Within LDA on rescaled PBEsol geometries, B-steps, running along a close-packed direction with triangular microfacets, on the (111) surface of CoSi2 (unreconstructed fluorite lattice, single-height step modelled by a stepped (331) surface, terraces 7.6 Å across capped by a whole Si-Co-Si triple layer, third most favourable edge in PBEsol with chemical potentials halfway between their limits, 4-coordinate Co as the most undercoordinated atom, 1 Si atom missing per repeat compared with the bulk and terraces) (remark: the same calculation in r2SCAN+rVV10 missed its lab check) is found to have an E_step per period (μ halfway between the pure-element limits) of 1745 meV, a step formation energy β per unit length (chemical potentials halfway between the elemental limits) of 466.7 meV/Å, a formation energy per step period at the chemical potential of elemental cobalt of 1283 meV and a formation energy per step period at the chemical potential of elemental silicon of 2206 meV.

Within RPBE on rescaled PBEsol geometries, the step along [011] on the Al-terminated (100) surface of NiAl in No. 221 (vicinal (3 -1 1), 6.1 Å terraces, step height one layer, no reconstruction, lowest-energy PBEsol edge termination at mid-range μ, minimum edge CN = 7 on Al, Al deficit of 1 per period vs. bulk plus terraces) (remark: the same calculation in r2SCAN+rVV10 missed its lab check) is found to have an E_step per period (μ halfway between the pure-element limits) of 195 meV, a step formation energy β per unit length (chemical potentials halfway between the elemental limits) of 47.2 meV/Å, a formation energy per step period at the chemical potential of elemental nickel of -450 meV and a formation energy per step period at the chemical potential of elemental aluminum of 839 meV.

Within DFT-PBEsol, an open step edge running parallel to [11-2] on N-terminated (111) terraces of TiN in No. 225 (unreconstructed, one layer high, from the vicinal (153) surface with terraces 4.5 Å wide, second lowest-energy edge termination in PBEsol at midway chemical potentials, whose least coordinated atom is N with 2 neighbours, stoichiometric) (remark: the same calculation in r2SCAN+rVV10 missed its lab check; may include a rearrangement that the flat terrace's cell can't make; the unreconstructed terrace may be unstable against steps) is found to have an energy to form one repeat length of step edge of 917 meV and a step formation energy β per unit length of 177.8 meV/Å.

The [010]-oriented step edge on the (100) face of Al in No. 225 (no reconstruction, monolayer-high, from the (301) vicinal surface with 6.0 Å wide terraces) was studied in r²SCAN+rVV10 on rescaled PBEsol geometries (remark: this method missed its lab check), where its energy to form one repeat length of step edge equals 250 meV and its step formation energy β per unit length equals 62.8 meV/Å.

Within RPBE on rescaled PBEsol geometries, the [011]-oriented step edge on the (100) face of Ir in No. 225 (no reconstruction, monolayer-high, from the (7 -1 1) vicinal surface with 9.5 Å wide terraces) (remark: the same calculation in r2SCAN+rVV10 missed its lab check) is found to have an energy to form one repeat length of step edge of 136 meV and a step formation energy β per unit length of 49.3 meV/Å.

The step along [010] on the Al-terminated (100) surface of RuAl in No. 221 (vicinal (201), terrace width = 6.0 Å, step height = 1 layer, unreconstructed, minimum-energy edge termination (PBEsol, midpoint μ), CN_min = 6 (Al), Al excess vs bulk + terraces = 0.5 atoms/period) was studied in r²SCAN+rVV10 on rescaled PBEsol geometries (remark: this method missed its lab check), where its E_step per period (μ halfway between the pure-element limits) equals 1057 meV, its step formation energy β per unit length (chemical potentials halfway between the elemental limits) equals 354.5 meV/Å, its formation energy per step period at the chemical potential of elemental ruthenium equals 1407 meV and its formation energy per step period at the chemical potential of elemental aluminum equals 706 meV.

Within RPBE on rescaled PBEsol geometries, the B step (close-packed, with a triangular microfacet) on the (111) surface of Al3Sc (L12 structure, unreconstructed, one layer high, from the vicinal (332) surface with terraces 13.3 Å wide, lowest-energy edge termination in PBEsol at midway chemical potentials, whose least coordinated atom is Al with 7 neighbours, with 0.33 fewer Sc atoms per period than the crystal and its terraces would have) (remark: the same calculation in r2SCAN+rVV10 missed its lab check) is found to have an E_step per period (μ halfway between the pure-element limits) of 565 meV, a step formation energy β per unit length (chemical potentials halfway between the elemental limits) of 96.6 meV/Å, a formation energy per step period at the chemical potential of elemental aluminum of 275 meV and a formation energy per step period at the chemical potential of elemental scandium of 855 meV.

The [1-11]-oriented step edge on the (110) face of Ta in No. 229 (no reconstruction, monolayer-high, from the (3 2 -1) vicinal surface with 6.7 Å wide terraces) was studied in LDA on rescaled PBEsol geometries (remark: the same calculation in r2SCAN+rVV10 missed its lab check), where its energy to form one repeat length of step edge equals 538 meV and its step formation energy β per unit length equals 190.7 meV/Å.

Within LDA on rescaled PBEsol geometries, the close-packed A-step edge (square microfacet) on the (111) face of NiSi2 (unreconstructed fluorite lattice, single-height step modelled by a stepped (113) surface, terraces 5.5 Å across capped by a whole Si-Ni-Si triple layer, third most favourable edge in PBEsol with chemical potentials halfway between their limits, 4-coordinate Ni as the most undercoordinated atom, 1 Si atom missing per repeat compared with the bulk and terraces) (remark: the same calculation in r2SCAN+rVV10 missed its lab check) is found to have an E_step per period (μ halfway between the pure-element limits) of 1119 meV, a step formation energy β per unit length (chemical potentials halfway between the elemental limits) of 295.2 meV/Å, a formation energy per step period at the chemical potential of elemental nickel of 774 meV and a formation energy per step period at the chemical potential of elemental silicon of 1464 meV.

Within DFT-PBEsol, the [0001]-oriented step edge on the (10-10) face of Ru in No. 194 (single-height step modelled by the stepped (6-1-50) surface without reconstruction, terraces 14.8 Å across ending in two closely spaced planes, edge termination most favoured by PBEsol, whose most undercoordinated atom is 7-coordinate Ru) (remark: the same calculation in r2SCAN+rVV10 missed its lab check) is found to have an energy to form one repeat length of step edge of 1083 meV and a step formation energy β per unit length of 255.8 meV/Å.

The close-packed A-step edge (square microfacet) on the (111) face of Cu in No. 225 (no reconstruction, monolayer-high, from the (223) vicinal surface with 10.2 Å wide terraces) was studied in LDA on rescaled PBEsol geometries (remark: the same calculation in r2SCAN+rVV10 missed its lab check), where its energy to form one repeat length of step edge equals 336 meV and its step formation energy β per unit length equals 134.7 meV/Å.

Within RPBE on rescaled PBEsol geometries, the step along [0-11] (that of faces tilted towards (100)) on the (211) surface of Mo in Im-3m (unreconstructed, one layer high, from the vicinal (411) surface with terraces 4.5 Å wide) (remark: the same calculation in r2SCAN+rVV10 missed its lab check; depends on the convention for the terraces' area, here their perpendicular projection) is found to have an energy to form one repeat length of step edge of 363 meV and a step formation energy β per unit length of 80.8 meV/Å.

The B step (close-packed, with a triangular microfacet) on the (111) surface of Rh in Fm-3m (unreconstructed, one layer high, from the vicinal (331) surface with terraces 5.4 Å wide) was studied in r²SCAN+rVV10 on rescaled PBEsol geometries (remark: this method missed its lab check), where its energy to form one repeat length of step edge equals 527 meV and its step formation energy β per unit length equals 196.3 meV/Å.

Within RPBE on rescaled PBEsol geometries, the [1-11]-oriented step edge on the (110) face of MoSi2 (C11b structure, unreconstructed, one layer high, from the vicinal (4 3 -1) surface with terraces 13.7 Å wide, lowest-energy edge termination in PBEsol at midway chemical potentials, whose least coordinated atom is Si with 5 neighbours, stoichiometric) (remark: the same calculation in r2SCAN+rVV10 missed its lab check) is found to have an energy to form one repeat length of step edge of 396 meV and a step formation energy β per unit length of 86.9 meV/Å.

The step along [1-10] on the (110) surface of WSi2 (C11b structure, unreconstructed, one layer high, from the vicinal (3 3 -2) surface with terraces 11.7 Å wide, second lowest-energy edge termination in PBEsol at midway chemical potentials, whose least coordinated atom is Si with 5 neighbours, stoichiometric) was studied in r²SCAN+rVV10 on rescaled PBEsol geometries (remark: this method missed its lab check; the unreconstructed terrace may be unstable against steps), where its energy to form one repeat length of step edge equals 534 meV and its step formation energy β per unit length equals 117.7 meV/Å.

Within r²SCAN+rVV10 on rescaled PBEsol geometries, the close-packed steps (A and B in turn) on the (0001) surface of Co in P63/mmc (unreconstructed, one layer high, from the vicinal (01-16) surface with terraces 6.4 Å wide, mean of two alternating steps) (remark: this method missed its lab check) is found to have an energy to form one repeat length of step edge of 468 meV and a step formation energy β per unit length of 189.9 meV/Å.

The step along [1-10] on the (110) surface of W in Im-3m (unreconstructed, one layer high, from the vicinal (7 7 -2) surface with terraces 11.1 Å wide) was studied in r²SCAN+rVV10 on rescaled PBEsol geometries (remark: this method missed its lab check), where its energy to form one repeat length of step edge equals 1100 meV and its step formation energy β per unit length equals 245.5 meV/Å.